Computed values

formula	symmetry	case	theory	remark	result	experiment
HfScB4	P6/mmm	2 + 2 superlattice	r2SCAN+rVV10	-	density of states within about 0.4 eV of the Fermi level 0.188 states/eV per atom	-
Zn2Cd2SeS2Te	Cm	-	HSE06	-	mean distance from Zn to its 4 nearest neighbours 2.497 Å; mean distance from Cd to its 4 nearest neighbours 2.623 Å	-
rhombohedral thallium tin triiodide	R-3	-	HISS	-	volume 47.9 Å³/atom	-
monoclinic LaHS2	P21/m	[100] axis strained uniaxially by -3%	PET-MAD-S 1.6 (machine-learned potential)	-	energy relative to the unstrained cell 3.576 meV/atom; uniaxial stress, positive in tension -1.678 GPa	-
Ta3Ti2W	Cmmm	-	r²SCAN	-	lowest optical phonon at the zone centre (negative if imaginary) 81.36 cm⁻¹	-
tetragonal LaPd5P	P4/mmm	-	HSE06	-	volume 17.1 Å³/atom	-
cubic cadmium selenide	F-43m	ε_biax = +1% in the (110) plane	PBEsol	without LO-TO splitting	highest zone-center phonon frequency 166 cm-1	unstrained CdSe (zincblende, F-43m): zone-centre TO phonon = 169 cm⁻¹ (300 K)
rhombohedral ordered In0.2Ga0.8P0.4As0.6	R3m	under an applied pressure of 4 GPa	r²SCAN	-	calculated smallest direct gap 1.300 eV	-